Simulation summary

HSE06 predicts that Sr2TiSnO6 (P4/mmm, no. 123) has a calculated energy gap of 3.38 eV.
RPBE predicts that TiSi2O6 (C222, no. 21) (biaxially strained by +1.5% in the (001) plane) has a calculated energy gap of 4.26 eV.
WC gives K2TeBrF6 (Fm-3m, no. 225) a calculated energy gap of 0.00 eV.
HSE06 predicts that tetragonal perovskite BaTiO3 (+2% axial strain in the [100] direction) has a calculated energy gap of 3.28 eV. As measured, unstrained BaTiO3 (perovskite, P4mm) has a band gap of 3.3 eV (approximate).
PBE predicts that K2LaYTe4 (C2/m, no. 12) has a calculated energy gap of 1.36 eV.
PBE gives HfTaC2 (R3m) (on the lattice of TiTaC2) a calculated energy gap of 0.00 eV.
LDA predicts that ordered WSe1.5Te0.5 (P3m1, no. 156) (15% unlike-species pairs, P3m1 ordering) has a calculated energy gap of 0.58 eV.
PBE+D3(BJ) gives NbSnS2Se2 (Cm, no. 8) (sheared by +5.4% between the [010] and [100] axes) a calculated energy gap of 0.00 eV.
TPSS gives L12-ordered Cu3Ag (biaxially strained by +1% in the (001) plane) a calculated energy gap of 0.00 eV.
GW (G₀W₀@PBE) predicts that BaPbZr2O6 (P4/mmm, no. 123) has a calculated energy gap of 4.29 eV.
LDA predicts that WSeTe (P-6m2, no. 187) (biaxially strained by +3% in the (0001) plane) has a calculated energy gap of 0.00 eV.
optB88-vdW predicts that ordered Ge1.5Si1.5N4 (P-6, no. 174) (-1% axial strain in the [0001] direction) has a calculated energy gap of 2.93 eV.